Simulation summary

LiCdC12 in P6/mmm, Cd-site Pb, 1 in 4; DFT (PBEsol); density of states within about 0.4 eV of the Fermi level 0.214 states/eV per atom
A15 Mo3Al, neutral interstitial C, 32-atom cell; DFT (PBEsol); density of states within about 0.4 eV of the Fermi level 0.462 states/eV per atom
MnFePdSi in F-43m, Pd-site Pt, 25% Pt; DFT (PBE); density of states within about 0.4 eV of the Fermi level 0.456 states/eV per atom; spin polarisation near the Fermi level 49.04 %; net spin moment of the cell 19.74 μB; largest spin moment on one atom 3.146 μB
CaAg2P2 in I4/mmm, neutral Ca on the Ag site, 25-atom cell; DFT (PBE); density of states within about 0.4 eV of the Fermi level 0.350 states/eV per atom
TaMoN in P4/nmm, N-site P, 1 in 8; LAK; density of states within about 0.4 eV of the Fermi level 0.259 states/eV per atom
yttrium dialuminide in I41/amd; DFT-LDA (remark: doubtful); density of states within about 0.4 eV of the Fermi level 0.523 states/eV per atom
AlIn3Ga2Te4S4 in Pm; r2SCAN+D3(BJ)-ATM (remark: doubtful); density of states within about 0.4 eV of the Fermi level 0.119 states/eV per atom
Bi3Se4, Se-site P (6-fold site) in a sheet, 1 in 16; DFT (PBE) (remark: doubtful); density of states within about 0.4 eV of the Fermi level 0.285 states/eV per atom
NaAu2 in Fd-3m, neutral Na-on-Au antisite, 24-atom cell; DFT (PBE); density of states within about 0.4 eV of the Fermi level 0.255 states/eV per atom
ScTaFe2 in Fm-3m, Fe-site Ni, 1 in 16; DFT (PBE) (remark: doubtful: the average over energy may be far from the value at the Fermi level itself, and can even change the other way); density of states within about 0.4 eV of the Fermi level 0.506 states/eV per atom
HfZrCN in R3m; r2SCAN meta-GGA; density of states within about 0.4 eV of the Fermi level 0.220 states/eV per atom
InGaAsSb in P3m1, Ga-site Si, 1 in 9; DFT (PBEsol); density of states within about 0.4 eV of the Fermi level 0.184 states/eV per atom
WSTe in P3m1, neutral vacant W site (site 1 of 4), 36-atom cell; PBE+D3(BJ); density of states within about 0.4 eV of the Fermi level 0.232 states/eV per atom
NbWS4 in P-6m2; GFN1-xTB (tight binding); density of states within about 0.4 eV of the Fermi level 0.494 states/eV per atom
Ru2RhNiAl4 in Pmm2, neutral Al vacancy (next to 6 Al, 2 Rh and 6 Ru), 32-atom cell; DFT (PBEsol); density of states within about 0.4 eV of the Fermi level 0.518 states/eV per atom
hcp nickel; DFT (PBEsol); density of states within about 0.4 eV of the Fermi level 1.674 states/eV per atom; spin polarisation near the Fermi level -67.98 %; largest spin moment on one atom 0.612 μB; vs expt.: Ni (fcc, Fm-3m): ordered moment 0.6 μB (for Ni, 0 K, neutron diffraction)